Simulation summary

r²SCAN+rVV10 with HSE06 band edges run on Pm-3m Ni3Si(100) on P-31m CdAs2O6(10-10), fit 2 (remark: this method failed a lab check: a barrier's change between two metals on one substrate) finished: n-type Schottky barrier = 0.372 eV, p-type Schottky barrier = 3.85 eV
DFT-r2SCAN run on V6Ga2H (P-4m2) finished: largest atomic magnetic moment = 1.28 μ_B, magnetic polarization J = 0.05 T, abs((N_↑ − N_↓)/(N_↑ + N_↓)) at EF = 4 %
r²SCAN+rVV10 run on I4/m Ti4O5(001) on Fm-3m TiC(100) finished: work of separation = 3.77 J m⁻², closest atomic contact across the interface = 2.01 Å, Φ(Ti₄O₅) − Φ(TiC) = -2.42 eV
DFT-r2SCAN run on interface between Y₃Si₅ and GaAs(001) finished: interfacial energy σ = -0.290 J m⁻²
r²SCAN+rVV10 run on Fm-3m Ca(111) on P63/mmc BaAgP(0001), fit 2 finished: closest atomic contact across the interface = 4.08 Å, interfacial dipole = 1.37 eV
r²SCAN+rVV10 run on P42/mnm MoO2(100) on P21/m Ir4Si5(100) finished: work of separation = 1.60 J m⁻², closest atomic contact across the interface = 1.68 Å, Φ(MoO₂) − Φ(Ir₄Si₅) = 1.47 eV
r²SCAN+rVV10 with HSE06 band edges run on InGaN₂(100) [wurtzite (11-20)] deposited on BaSrTi₂O₆(110) [perovskite (100)] finished: ΔEv (InGaN₂ relative to BaSrTi₂O₆) = 1.24 eV, ΔEc (InGaN₂ relative to BaSrTi₂O₆) = -0.475 eV
r²SCAN+rVV10 run on Immm Na2PtO2(010) on Fd-3m Ge(110), fit 2 finished: work of separation = 0.959 J m⁻², closest atomic contact across the interface = 2.03 Å, interfacial dipole = -1.93 eV
r²SCAN+rVV10 run on Au(111) deposited on Ba₃SiO₅(112) finished: closest atomic contact across the interface = 3.15 Å, interfacial dipole = 2.60 eV
r²SCAN+rVV10 run on BaF₂(111) deposited on InP(111)B, coincidence cell 2 finished: work of separation = 0.397 J m⁻², closest atomic contact across the interface = 2.15 Å, interfacial dipole = -0.348 eV
r²SCAN+rVV10 run on ZnO(101̄0) deposited on TbVO₄(110) finished: work of separation = 1.01 J m⁻², closest atomic contact across the interface = 1.99 Å, interfacial dipole = -0.776 eV
r²SCAN+rVV10 with HSE06 band edges run on MgPSe₃(0001) deposited on CaF₂(111) finished: ΔEv (MgPSe₃ relative to CaF₂) = 2.81 eV, ΔEc (MgPSe₃ relative to CaF₂) = -3.68 eV
r²SCAN+rVV10 with HSE06 band edges run on bilayer with WSTe on top of Mo₀.₇₅W₀.₂₅Se₂ (remark: this method failed a lab check: barrier for holes) finished: ΔEv (Mo₀.₇₅W₀.₂₅Se₂ relative to WSTe) = -0.826 eV
r²SCAN+rVV10 run on Ru(0001) in contact with TiO2-terminated BaTiO₃(001) (remark: this method failed a lab check: a work of adhesion's change between two substrates) finished: work of separation = 2.21 J m⁻², metal–substrate work of adhesion Wa (not exceeding 2σ_metal) = 2.21 J m⁻², angle of contact = 108 °
r²SCAN+rVV10 run on Nb₂O₅(100) deposited on MoSe₂(0001) finished: work of separation = 0.405 J m⁻², closest atomic contact across the interface = 3.03 Å, interfacial dipole = 0.288 eV
DFT-r2SCAN run on Nb₂ZnSr₃O₉ (P3̄m1, trigonal) finished: formation energy = -3.00 eV per atom
r²SCAN+rVV10 with HSE06 band edges run on R-3m KErS2(10-14) on P-4m2 Ga2AsP(100) [zincblende (110)] (remark: 4f levels left out) finished: ΔEv (KErS₂ relative to Ga₂AsP) = -1.19 eV, ΔEc (KErS₂ relative to Ga₂AsP) = 0.250 eV
HSE06+SOC run on GaN/In₀.₀₆₂₅Al₀.₈₁₂₅Ga₀.₁₂₅N heterojunction on a (101̄0) GaN substrate finished: ΔEc (In₀.₀₆₂₅Al₀.₈₁₂₅Ga₀.₁₂₅N relative to GaN) = 0.630 eV, calculated bandgap of GaN = 3.22 eV, calculated bandgap of In₀.₀₆₂₅Al₀.₈₁₂₅Ga₀.₁₂₅N = 4.32 eV
r²SCAN+rVV10 run on Sn(100) deposited on Ag₂F(011̄1) finished: work of separation = 1.16 J m⁻², closest atomic contact across the interface = 2.29 Å, Φ(Sn) − Φ(Ag₂F) = -0.633 eV
r²SCAN+rVV10 run on FeAs₂(001) deposited on CaSnF₆(011̄2) finished: work of separation = 0.620 J m⁻², closest atomic contact across the interface = 2.06 Å, interfacial dipole = -0.217 eV
r²SCAN+rVV10 with HSE06 band edges run on TaC(100) on top of ZnSnSb₂(100) (remark: this method failed a lab check: a barrier's change between two metals on one substrate) finished: n-type Schottky barrier = 0.293 eV, p-type Schottky barrier = 0.0696 eV
HSE06+SOC run on AlAs₀.₈₇₅Sb₀.₁₂₅/AlAs heterojunction on a (110) GaAs substrate finished: ΔEc (AlAs relative to AlAs₀.₈₇₅Sb₀.₁₂₅) = 0.0547 eV, ΔEv (AlAs₀.₈₇₅Sb₀.₁₂₅ relative to AlAs) = 0.315 eV, calculated bandgap of AlAs₀.₈₇₅Sb₀.₁₂₅ = 1.60 eV, calculated bandgap of AlAs = 1.97 eV
r²SCAN+rVV10 run on IrO₂(110) deposited on PbClF(001) finished: closest atomic contact across the interface = 2.39 Å, interfacial dipole = 0.400 eV
r²SCAN+rVV10 run on Au(100) deposited on Ba₃TiS₅(001) (remark: this method failed a lab check: work of separation) finished: work of separation = 1.07 J m⁻²